Calculated properties

compound; space group; functional; remark; result
Ga4MgSr2Ge3; P-4m2; r2SCAN meta-GGA; -; "n(Ga 4s) per atom summed over filled states 1.3; Ga 4s-band center vs. EF (occupied states) -6.24 eV; n(Ga 4p) per atom summed over filled states 2.3; Ga 4p-band center vs. EF (occupied states) -3.56 eV; n(Ge 4s) per atom summed over filled states 1.4; Ge 4s-band center vs. EF (occupied states) -8.61 eV"
RuK4H6; R-3c; r2SCAN meta-GGA; -; "abs(CQ) for H 0.053 MHz; highest H NQR frequency 0.041 MHz"
Pd2BiTe2; P63/mmc; r2SCAN+rVV10; -; "reflectivity for light of wavelength 450 nm 62 %; reflectivity for light of wavelength 550 nm 61 %; reflectivity for light of wavelength 633 nm 63 %; reflectivity for light of wavelength 650 nm 64 %"
RuIr2; I4/mmm; r2SCAN meta-GGA; -; "L* 89; a* coordinate in CIELAB color space 1; CIELAB b* (+ yellow, − blue) 0.00; C*ab 1"
SnIn4S7; Pmn21; r2SCAN+rVV10; -; "hull distance 107 meV/atom; E_coh per atom 3.59 eV per atom; density 4.05 g/cm³; DFT+SOC formation energy -0.622 eV per atom"
Pd2Si; R-3m; r2SCAN meta-GGA; -; "L* 78; a* coordinate in CIELAB color space -5; CIELAB b* (+ yellow, − blue) 10; C*ab 11"
LaMgAu4In2; R-3m; r2SCAN meta-GGA; metallic, and in good metals electrons carry most of the heat; "Pugh ratio (K/G) 3.23; speed of sound (longitudinal) 3.21 km/s; vt 1.50 km/s; average speed of sound 1.69 km/s; ΘD 181 K; κ_min 0.45 W/(m·K)"
TlLiS2; I-42d; r2SCAN meta-GGA; -; "Vzz at the Li nucleus 0.008 ×10²¹ V/m²; asymmetry parameter of the electric field gradient at Li 0.00; abs(CQ) for Li 0.0073 MHz; highest Li NQR frequency 0.0037 MHz; Vzz at the Tl nucleus -0.067 ×10²¹ V/m²; asymmetry parameter of the electric field gradient at Tl 0.00"
NiRuTe4; P21/c; HSE06 hybrid DFT; -; calculated energy band gap 0.32 eV
C14H20Co3N22O10; P-1; r2SCAN+rVV10; -; "electron density-of-states effective mass 9.6 mₑ; conduction band effective density of states Nc at 300 K 7.5e+20 cm^-3; separation between the lowest conduction band and the next one of the same spin 0.02 eV; energy distance to the bottom of the conduction band of opposite spin 0.93 eV; mdh* 11 mₑ; effective density of states in the valence band at 300 K 9.6e+20 cm^-3"
Co2BaO4; Pmmn; r2SCAN+U shifted to the HSE06 gap; -; "long-wavelength index of refraction 2.21; high-frequency relative permittivity 4.87; n at 589 nm 2.29; long-wavelength refractive-index anisotropy 0.099; birefringence at a wavelength of 589 nm 0.119; νd 18"
PbMo3O14P2; P21/m; r2SCAN+U; -; "hull distance 5 meV/atom; density 4.86 g/cm³; DFT+SOC formation energy -2.115 eV per atom"